{"formula": "ordered Hg0.25Zn0.75Se(001) surface", "sg": "I-42m", "xc": "r2SCAN+rVV10", "surface energy [J/m^2]": 0.53}
{"formula": "CrNaSe2(10-14) surface", "sg": "R-3m", "xc": "DFT (r2SCAN)", "surface energy [J/m^2]": 0.45}
{"formula": "GaTi2V(110) surface", "sg": "Cmcm", "xc": "DFT-PBEsol", "surface energy [J/m^2]": 2.01}
{"formula": "BaIrTe3", "sg": "P63/mmc", "xc": "DFT (r2SCAN)", "magnetization M [μ_B/atom]": 0.00}
{"formula": "Mn2FeGe", "sg": "I-4m2", "case": "(111) surface", "xc": "DFT (r2SCAN)", "surface energy [J/m^2]": 1.69}
{"formula": "MnRu7Si8", "sg": "R3", "xc": "DFT (r2SCAN)", "calculated density [g/cm^3]": 7.89, "energy relative to the most stable decomposition products [meV per atom]": 1, "cohesive energy [eV/atom]": 5.92, "electronic density of states at the Fermi level N(E_F) [per eV per atom]": 0.33}
{"formula": "TaCuSi", "sg": "Pnma", "case": "(112) surface", "xc": "DFT (r2SCAN)", "work function φ [eV]": 4.72}
{"formula": "Cu2MoO6", "sg": "P-1", "xc": "DFT (r2SCAN)", "formation energy from the elements [eV/atom]": -1.23}